crystal, space group, method, electron mass within layers [m_e], electron density of states mass [m_e], effective density of conduction states at 300 K [per cm³], distance to the next conduction band [eV], hole mass [m_e], hole mass within layers [m_e]
MoO2IBr, Cc, r2SCAN+rVV10, 0.56, 2.9, 1.3e+20, 0.05, 1.0, 1.1